formula; symmetry; case; method; remark; result
Sn2BiSbTe5; Cm; (010) surface, 12.4 Å film; rSCAN; doubtful: it includes the strain energy of another functional's geometry; surface energy 0.16 J/m2
ZrMo2O8 (zirconium(IV) molybdate); P-3m1, #164; Pd_Mo center, 25% Pd; mBEEF; -; computed gap between filled and empty levels 1.045 eV
Mn6Ge2P; P-62m, #189; -; HSEsol; -; net magnetic moment 2.13 μB/atom
SrPdF6; R-3; -; N12; -; "computed widest gap near the Fermi level 2.219 eV; computed gap between filled and empty levels 2.219 eV"
La6GaSb2; P-62m, #189; -; r2SCAN+D3(BJ)-ATM+SOC; doubtful: it includes the strain energy of another functional's geometry; formation energy -0.86 eV/atom
(010)-oriented RhPd5 surface; Cmmm, #65; 17.4 Å film; r2SCAN+D3(BJ)-ATM; -; surface energy 1.95 J/m2
Mn3Fe2Co2; R3m, #160; -; DFT-HSE06; -; computed band gap 0.00 eV
Cs2AgCl7; I4/mmm; (010) surface, 15.1 Å film; DFT-r2SCAN; -; surface energy 0.12 J/m2
GaAlSbAs; Cm; -; DFT-PBEsol; -; "lattice constant a 7.223 Å; lattice constant b 4.170 Å; lattice constant c 7.241 Å; density 4.737 g/cm³; mean distance to the nearest neighbour 2.507 Å; mean distance from Sb to its 4 nearest neighbours 2.612 Å"
(11-20)-oriented Cd2Zn3STe4 surface; R3m, #160; 4.3 Å film; DFT-HSE06; -; computed band gap 3.13 eV
Sn2S3 (ditin trisulfide); P21/m, #11; nanosheet, 1 layer; BEEF-vdW; -; cleavage energy 0.22 J/m2
Hf6HgPb2; P-62m, #189; -; DFT-r2SCAN; -; computed band gap 0.00 eV